rev-vdW-DF2 predicts that Ge2Ga2Te5 [P-3m1] (+1% biaxial strain in the (0001) plane) has a V/N of 27.4 Å^3/atom.